First-principles data

compound, symmetry, theory, result
Ag2TlKCl6, #146, r2SCAN+rVV10, me* in the ab plane 0.66 m_e; electron m* (∥ c) 0.99 m_e
Ca6CoC2N7, #18, r2SCAN meta-GGA, electron m* (∥ c) 0.31 m_e; electron effective mass along the a axis 2.4 m_e; electron m* (∥ b) 4.5 m_e
VHfSr2O6, #12, r2SCAN+U, electron effective mass along the a axis 0.79 m_e; electron m* (∥ b) 0.80 m_e
Np2MgCs2S6, #12, r2SCAN+rVV10, electron m* (∥ b) 3.4 m_e; electron effective mass along the a axis 9.8 m_e
CrBON, Pmc21, r2SCAN meta-GGA, electron effective mass along the a axis 1.6 m_e; electron m* (∥ c) 8.2 m_e; electron m* (∥ b) 10 m_e
V2ScCsS7, #5, r2SCAN+rVV10, electron m* (∥ b) 1.8 m_e; electron effective mass in a direction tilted 2 degrees from the a axis 2.4 m_e; electron effective mass me* at 2° from the (001) normal 14 m_e
NiSr2F7, #14, r2SCAN+U, electron effective mass me* at 11° from the (001) normal 32 m_e
Fr3H2I, P-3m1, r2SCAN+rVV10, me* in the ab plane 0.48 m_e; electron m* (∥ c) 0.40 m_e
RbPb2Ta3O10, P4/mmm, r2SCAN meta-GGA, me* in the ab plane 0.31 m_e
MoO8P2, #12, r2SCAN+rVV10, electron m* (∥ b) 0.46 m_e; electron effective mass me* at 19° from c 8.0 m_e; electron mass in a direction 19° away from the perpendicular to the b–c plane 34 m_e
MoBe2TlF8, #148, r2SCAN+U, me* in the ab plane 0.94 m_e; electron m* (∥ c) 0.63 m_e
Mo2FeBaO8, #12, r2SCAN+U, electron effective mass along the a axis 1.3 m_e; electron m* (∥ b) 1.7 m_e; electron m* (∥ c) 12 m_e
Cu4Ba2Te4O11Cl4, #2, r2SCAN meta-GGA, electron effective mass at 10° from [1−10] 2.8 m_e; electron effective mass at 11° from [110] 5.2 m_e
Cm2ReO5, #87, r2SCAN meta-GGA, me* in the ab plane 2.0 m_e; electron m* (∥ c) 3.1 m_e
C10H12CdO8, C2/c, r2SCAN+rVV10, electron m* (∥ b) 6.7 m_e; electron effective mass along the a axis 9.6 m_e
OsLiF6, #148, r2SCAN meta-GGA, me* in the ab plane 25 m_e; electron m* (∥ c) 18 m_e
Ba3P2S8, #14, r2SCAN+rVV10, electron effective mass me* at 12° from the (001) normal 0.52 m_e; electron m* (∥ b) 0.65 m_e; electron effective mass in a direction tilted 12 degrees from the a axis 0.70 m_e
C2H6Br3InSe, #62, r2SCAN+rVV10, electron m* (∥ c) 1.4 m_e; electron effective mass along the a axis 1.9 m_e; electron m* (∥ b) 4.2 m_e
LaBO3, R3m, r2SCAN meta-GGA, me* in the ab plane 4.3 m_e; electron m* (∥ c) 1.5 m_e
Ge2SiS4, P21/c, r2SCAN+rVV10, electron effective mass me* at 5° from the (001) normal 0.51 m_e; electron effective mass in a direction tilted 5 degrees from the a axis 1.3 m_e; electron m* (∥ b) 1.4 m_e
BeCdSe2, #8, r2SCAN meta-GGA, electron m* (∥ c) 0.17 m_e; electron m* (∥ b) 0.19 m_e; me* (⊥ bc) 0.22 m_e
Mg2MnP2O8, #14, r2SCAN+U, electron m* (∥ b) 0.50 m_e; electron effective mass me* at 18° from c 0.51 m_e; electron mass in a direction 18° away from the perpendicular to the b–c plane 0.52 m_e
CsTl2AcCl6, R3, r2SCAN+rVV10, me* in the ab plane 1.5 m_e; electron m* (∥ c) 0.95 m_e
C34H31NO2, #1, r2SCAN+rVV10, electron effective mass in a direction tilted 2 degrees from the a axis 3.2 m_e
Nb2CuLaO7Cl, #123, r2SCAN meta-GGA, me* in the ab plane 3.1 m_e; electron m* (∥ c) 3.2 m_e
C15H9BrMnN3O3, P-1, r2SCAN+rVV10, electron effective mass in a direction tilted 7 degrees from the a axis 3.8 m_e; electron effective mass at 16° from [01−1] 10 m_e; electron effective mass at 23° from [111] 21 m_e
PuNa2GeTe4, #10, r2SCAN+rVV10, electron effective mass me* at 4° from the (001) normal 6.2 m_e; electron effective mass in a direction tilted 4 degrees from the a axis 8.8 m_e; electron m* (∥ b) 9.1 m_e
CdBaRb2P2, #26, r2SCAN+rVV10, electron effective mass along the a axis 0.14 m_e; electron m* (∥ c) 0.24 m_e; electron m* (∥ b) 0.26 m_e
NiGeIrO6, #163, r2SCAN+U, me* in the ab plane 1.3 m_e; electron m* (∥ c) 22 m_e
ordered Hf0.5Zr0.5Se2, #12, r2SCAN+rVV10, electron m* (∥ b) 0.33 m_e; electron effective mass me* at 3° from c 0.38 m_e; electron mass in a direction 3° away from the perpendicular to the b–c plane 0.85 m_e
Cs2PdSe2O6, #12, r2SCAN meta-GGA, electron m* (∥ c) 0.61 m_e; electron m* (∥ b) 1.9 m_e; me* (⊥ bc) 29 m_e
K2PtTe2, Immm, r2SCAN+rVV10, electron effective mass along the a axis 0.20 m_e; electron m* (∥ c) 0.49 m_e; electron m* (∥ b) 1.5 m_e